First-principles data

With MACE-MPA-0 (machine-learned potential), we obtain for W2Ni (space group No. 65) a formation energy of 0.1 eV per atom.
With DFT-r2SCAN, we obtain for Ga2S3 (space group No. 44) a length of lattice vector a of 3.674 Å, a cell length b of 11.13 Å, a c of 5.348 Å, a ρ_calc of 3.579 g/cc and an average nearest-neighbor distance of 2.249 Å. Experiment gives Ga2S3 (α, monoclinic, Cc) a density of 3.74 g/cm³.
With TPSSh, we obtain for Hg3ZnSeS2Te (space group No. 8) a calculated band gap of 0.4 eV.
With rSCAN, we obtain for B3N2P (space group No. 119) a calculated band gap of 1.7 eV.
With DFT-PBEsol, we obtain for CoPt8 (space group I4/mmm) (at 5 GPa) (remark: doubtful: two programs disagree under PBEsol) a net spin moment of 0.4 Bohr magnetons per atom.
With rVV10, we obtain for Ru4S3OCl4 (space group P3m1) an average DOS within approximately ±0.4 eV of the Fermi level of 0.855 states/eV per atom, a spin polarization near the Fermi level of -5.60 %, a Hill-averaged shear modulus G_H of 19.17 GPa, a VRH Young's modulus of 50.67 GPa, an elastic stiffness coefficient c11 of 128.8 GPa and an elastic stiffness coefficient c12 of 56.64 GPa.
Calculations on K2YBiS4 (space group No. 10) (uniaxially strained by +2.25% along [100], zero transverse strain) with HISS+SOC yield a calculated band gap of 2.5 eV.
With r2SCAN+SOC, we obtain for Y2Sb (space group No. 129) a V/N of 28 Å³/atom.